Simulation summary

Calculations on Co4NiPd3 in C222 with r2SCAN+rVV10 yield a magnetic moment of 1.20 μB per atom.

With DFT-r2SCAN, we obtain for HfZrAu2 in P4mm a density of 14.06 g/cm³, a mean distance to the nearest neighbour of 2.861 Å, a lattice constant a of 3.518 Å, a lattice constant c of 6.336 Å and a mean distance from the Au site to its 14 nearest neighbours of 3.122 Å.

Calculations on MoPtRuW in Pmmm with DFT-PBEsol yield a volume of 14.7 Å³ per atom.

Calculations on Ni3Sc5 in P4/mmm with vdW-DF3-opt2 yield a volume of 17.8 Å³ per atom.